First-principles data

transition-state theory on RPBE//r²SCAN+rVV10 run on β-Si₃N₄(0001) with respective NH₂ and NH surface densities of 6.0 and 6.0 nm⁻², reaction N-Ti(NH2)(NMe2)2* + NH3 → N-Ti(NH2)2(NMe2)* + HNMe2 (co-reactant's ligand exchange; following N-H* + Ti(NMe2)4 → N-Ti(NMe2)3* + HNMe2 and then N-Ti(NMe2)3* + NH3 → N-Ti(NH2)(NMe2)2* + HNMe2; the grafted Ti is bonded to one NH of the surface), 1.50 nm² supercell (remark: r2SCAN+rVV10 missed its lab check on barriers) finished: log10 of the rate of crossing the barrier in s⁻¹ (from the gas at 1 Torr, per free site, 100 °C) = -14.6, log10 of the rate of crossing the barrier in s⁻¹ (from the gas at 1 Torr, per free site, 200 °C) = -10.9, log10 of the rate of crossing the barrier in s⁻¹ (from the gas at 1 Torr, per free site, 300 °C) = -8.5, log10 of the rate of crossing the barrier in s⁻¹ (from the gas at 1 Torr, per free site, 400 °C) = -6.8
transition-state theory on r²SCAN+rVV10 run on α-cristobalite SiO₂(101) with a single-silanol surface concentration of 4.9 × 10¹⁴ cm⁻², reaction O-B(OEt)2* + H2O → O-B(OH)(OEt)* + EtOH (co-reactant's ligand exchange; following O-H* + B(OEt)3 → O-B(OEt)2* + EtOH; the grafted B is bonded to one O of the surface), 1.63 nm² supercell (remark: this method missed its lab check on barriers; the products lie above the transition state) finished: log10 of the rate of crossing the barrier in s⁻¹ (from the gas at 1 Torr, per free site, 100 °C) = 1.7, log10 of the rate of crossing the barrier in s⁻¹ (from the gas at 1 Torr, per free site, 200 °C) = 1.5, log10 of the rate of crossing the barrier in s⁻¹ (from the gas at 1 Torr, per free site, 300 °C) = 1.3, log10 of the rate of crossing the barrier in s⁻¹ (from the gas at 1 Torr, per free site, 400 °C) = 1.2, log10 of the rate constant of crossing the barrier in s⁻¹ (from the adsorbed state, 100 °C) = 4.1, log10 of the rate constant of crossing the barrier in s⁻¹ (from the adsorbed state, 200 °C) = 5.7
transition-state theory on HSE06-D3(BJ)//r²SCAN+rVV10 run on clean Si(111)-2×2, adatom reconstruction, reaction Si3H8(g) → SiH(SiH3)2* + H* (dissociative adsorption; SiH(SiH3)2 goes to the Si adatom and H to the Si rest atom) at an adatom and the nearest rest atom (bare Si and bare Si), 1.54 nm² supercell (remark: r2SCAN+rVV10 missed its lab check on barriers) finished: log10 of the rate of crossing the barrier in s⁻¹ (from the gas at 1 Torr, per free site, 400 °C) = 1.7, log10 of the rate of crossing the barrier in s⁻¹ (from the gas at 1 Torr, per free site, 600 °C) = 1.7, log10 of the rate of crossing the barrier in s⁻¹ (from the gas at 1 Torr, per free site, 800 °C) = 1.7, log10 of the rate of crossing the barrier in s⁻¹ (from the gas at 1 Torr, per free site, 1000 °C) = 1.8, log10 of the rate constant of crossing the barrier in s⁻¹ (from the adsorbed state, 400 °C) = 8.0, log10 of the rate constant of crossing the barrier in s⁻¹ (from the adsorbed state, 600 °C) = 8.9
transition-state theory on ωB97M-V//r²SCAN+rVV10 run on unmodified (001) face of monoclinic-phase ZrO₂, etch step CH2F2(g) → CH2F (on 1 O and 1 Zr) + F (on 2 Zr), with the surface's Zr-O parted (CH2F2 breaking its C-F bond), 1.07 nm² surface cell (remark: not checked against measurements; the surface is metastable, as it has a lower form) finished: log10 of the rate of crossing the barrier in s⁻¹ (from the gas at 1 Torr, per free site, 250 °C) = -3.2, log10 of the rate of crossing the barrier in s⁻¹ (from the gas at 1 Torr, per free site, 600 °C) = -1.1, log10 of the rate constant of crossing the barrier in s⁻¹ (from the adsorbed state, 25 °C) = -7.8, log10 of the rate constant of crossing the barrier in s⁻¹ (from the adsorbed state, 250 °C) = 0.8, log10 of the rate constant of crossing the barrier in s⁻¹ (from the adsorbed state, 600 °C) = 5.5
transition-state theory on rev-vdW-DF2//r²SCAN+rVV10 run on Si0.5Ge0.5(100)-(2×1), with one H on each dimer atom, etch step (*Ge)2(*SiH)Ge• + CF4(g) → (*Ge)2(*SiH)GeF + CF3(g) (the dangling bond taking F from CF4), 1.22 nm² cell (remark: r2SCAN+rVV10 missed its lab check on barriers; one random arrangement of the alloy; semilocal DFT tends to lower or remove radicals' barriers) finished: log10 of the rate of crossing the barrier in s⁻¹ (from the gas at 1 Torr, per free site, 25 °C) = -15.7, log10 of the rate of crossing the barrier in s⁻¹ (from the gas at 1 Torr, per free site, 250 °C) = -7.4, log10 of the rate of crossing the barrier in s⁻¹ (from the gas at 1 Torr, per free site, 600 °C) = -2.7, log10 of the rate constant of crossing the barrier in s⁻¹ (from the adsorbed state, 25 °C) = -7.8, log10 of the rate constant of crossing the barrier in s⁻¹ (from the adsorbed state, 250 °C) = 1.2
transition-state theory on HSE06-D3(BJ)//r²SCAN+rVV10 run on β-ZrF4(100), ligand transfer F* + SiBr4 → Br* + SiFBr3, which hands Br to a top Zr atom (originally bonded to 6 F), 1.54 nm² cell (remark: r2SCAN+rVV10 missed its lab check on barriers) finished: log10 of the rate of crossing the barrier in s⁻¹ (from the gas at 1 Torr, per free site, 150 °C) = -3.9, log10 of the rate of crossing the barrier in s⁻¹ (from the gas at 1 Torr, per free site, 250 °C) = -3.2, log10 of the rate of crossing the barrier in s⁻¹ (from the gas at 1 Torr, per free site, 350 °C) = -2.7, log10 of the rate constant of crossing the barrier in s⁻¹ (from the adsorbed state, 150 °C) = 1.9, log10 of the rate constant of crossing the barrier in s⁻¹ (from the adsorbed state, 250 °C) = 3.8, log10 of the rate constant of crossing the barrier in s⁻¹ (from the adsorbed state, 350 °C) = 5.1
transition-state theory on HSE06-D3(BJ)//r²SCAN+rVV10 run on amorphous Si2N2O with 1.7 NH2, 3.4 OH and 3.4 NH per nm², etch step (*N)(*O)2Si(OH) + H2O(g) → (*N)(*O)Si(OH)2 + *OH (H2O breaking the Si-O back bond), at the Si that starts bonded to O at 1.62, O at 1.63, O at 1.63 and N at 1.71 Å, whose 1.63 Å bond breaks, 1.18 nm² cell (remark: r2SCAN+rVV10 missed its lab check on barriers; a higher saddle may lie on the way; its edge-sharing tetrahedra may be unusually reactive; one patch of a glass that a learned potential made; one site of one small amorphous model; the surface is metastable, as it has a lower form) finished: log10 of the rate of crossing the barrier in s⁻¹ (from the gas at 1 Torr, per free site, 250 °C) = -6.3, log10 of the rate of crossing the barrier in s⁻¹ (from the gas at 1 Torr, per free site, 600 °C) = -3.0, log10 of the rate constant of crossing the barrier in s⁻¹ (from the adsorbed state, 25 °C) = -15.7, log10 of the rate constant of crossing the barrier in s⁻¹ (from the adsorbed state, 250 °C) = -3.4, log10 of the rate constant of crossing the barrier in s⁻¹ (from the adsorbed state, 600 °C) = 3.2
transition-state theory on r²SCAN+rVV10 run on clean (110) face of AlSb, reaction AsH3(g) → AsH2* + H* (dissociative adsorption; AsH2 goes to the Al atom and H to the Sb atom) at two bonded surface atoms (bare Al and bare Sb), 1.61 nm² surface cell (remark: this method missed its lab check on barriers; a higher saddle may lie on the way) finished: log10 of the rate of crossing the barrier in s⁻¹ (from the gas at 1 Torr, per free site, 400 °C) = 1.1, log10 of the rate of crossing the barrier in s⁻¹ (from the gas at 1 Torr, per free site, 550 °C) = 1.5, log10 of the rate of crossing the barrier in s⁻¹ (from the gas at 1 Torr, per free site, 700 °C) = 1.7, log10 of the rate constant of crossing the barrier in s⁻¹ (from the adsorbed state, 400 °C) = 5.8, log10 of the rate constant of crossing the barrier in s⁻¹ (from the adsorbed state, 550 °C) = 7.0, log10 of the rate constant of crossing the barrier in s⁻¹ (from the adsorbed state, 700 °C) = 7.9